First-principles data

formula; symmetry; functional; result
orthorhombic Mg5Pd6Sb; Cmmm, #65; r2SCAN; "antimony electric field gradient (V_zz) 2.38 ×10²¹ V/m²; antimony electric field gradient (EFG) asymmetry parameter 0.43; magnitude of e²qQ/h at the Sb site 31.2 MHz; position of the highest-frequency peak in the antimony NQR spectrum 9.05 MHz"
trigonal KO8P2Pa; P-3, #147; r2SCAN; "potassium electric field gradient (V_zz) 2.17 ×10²¹ V/m²; potassium electric field gradient (EFG) asymmetry parameter 0.00; magnitude of e²qQ/h at the K site 3.17 MHz; position of the highest-frequency peak in the potassium NQR spectrum 1.58 MHz; protactinium electric field gradient (V_zz) -25.6 ×10²¹ V/m²; protactinium electric field gradient (EFG) asymmetry parameter 0.00"
orthorhombic AlKNa2P2; Ibam, #72; r2SCAN+rVV10; "potassium electric field gradient (V_zz) -4.75 ×10²¹ V/m²; potassium electric field gradient (EFG) asymmetry parameter 0.24; magnitude of e²qQ/h at the K site 6.92 MHz; position of the highest-frequency peak in the potassium NQR spectrum 3.49 MHz; sodium electric field gradient (V_zz) -2.00 ×10²¹ V/m²; sodium electric field gradient (EFG) asymmetry parameter 0.33"
rhombohedral Cl8Li3MgTl3; R-3m, #166; r2SCAN+rVV10; "magnesium electric field gradient (V_zz) 0.21 ×10²¹ V/m²; magnesium electric field gradient (EFG) asymmetry parameter 0.00; magnitude of e²qQ/h at the Mg site 1.02 MHz; position of the highest-frequency peak in the magnesium NQR spectrum 0.305 MHz"
Ag3ZnGa7; C2/m; r2SCAN; "zinc electric field gradient (V_zz) -3.67 ×10²¹ V/m²; zinc electric field gradient (EFG) asymmetry parameter 0.56; magnitude of e²qQ/h at the Zn site 10.8 MHz; position of the highest-frequency peak in the zinc NQR spectrum 3.08 MHz"
monoclinic Na3PaTe6Th2; C2/m, #12; r2SCAN+rVV10; "thorium electric field gradient (V_zz) -4.28 ×10²¹ V/m²; thorium electric field gradient (EFG) asymmetry parameter 0.70; magnitude of e²qQ/h at the Th site 322 MHz; position of the highest-frequency peak in the thorium NQR spectrum 89.6 MHz"
monoclinic Al3C3Hf2Ti4; C2/c, #15; r2SCAN; "hafnium electric field gradient (V_zz) 16.3 ×10²¹ V/m²; hafnium electric field gradient (EFG) asymmetry parameter 0.01; magnitude of e²qQ/h at the Hf site 1326 MHz; position of the highest-frequency peak in the hafnium NQR spectrum 284 MHz"
tetragonal LaNOSr; P4/mmm, #123; r2SCAN; "strontium electric field gradient (V_zz) -6.21 ×10²¹ V/m²; strontium electric field gradient (EFG) asymmetry parameter 0.00; magnitude of e²qQ/h at the Sr site 45.8 MHz; position of the highest-frequency peak in the strontium NQR spectrum 7.63 MHz; lanthanum electric field gradient (V_zz) 14.7 ×10²¹ V/m²; lanthanum electric field gradient (EFG) asymmetry parameter 0.00"
monoclinic As2AuTe; P2/m, #10; r2SCAN; "arsenic electric field gradient (V_zz) 3.87 ×10²¹ V/m²; arsenic electric field gradient (EFG) asymmetry parameter 0.16; magnitude of e²qQ/h at the As site 29.1 MHz; position of the highest-frequency peak in the arsenic NQR spectrum 14.6 MHz; tellurium electric field gradient (V_zz) -7.51 ×10²¹ V/m²; tellurium electric field gradient (EFG) asymmetry parameter 0.39"
monoclinic GaInS2Se2Zn; C2, #5; r2SCAN; "selenium electric field gradient (V_zz) -19.2 ×10²¹ V/m²; selenium electric field gradient (EFG) asymmetry parameter 0.42; sulfur electric field gradient (V_zz) -10.0 ×10²¹ V/m²; sulfur electric field gradient (EFG) asymmetry parameter 0.38; magnitude of e²qQ/h at the S site 16.8 MHz; position of the highest-frequency peak in the sulfur NQR spectrum 8.59 MHz"
ScTiIrGa; P4mm; r2SCAN; "scandium electric field gradient (V_zz) -1.16 ×10²¹ V/m²; scandium electric field gradient (EFG) asymmetry parameter 0.00; magnitude of e²qQ/h at the Sc site 6.14 MHz; position of the highest-frequency peak in the scandium NQR spectrum 1.32 MHz; titanium electric field gradient (V_zz) 1.58 ×10²¹ V/m²; titanium electric field gradient (EFG) asymmetry parameter 0.00"
Ti6BN3; P21/m; r2SCAN; "boron electric field gradient (V_zz) 0.27 ×10²¹ V/m²; boron electric field gradient (EFG) asymmetry parameter 0.84; magnitude of e²qQ/h at the B site 0.262 MHz; position of the highest-frequency peak in the boron NQR spectrum 0.145 MHz"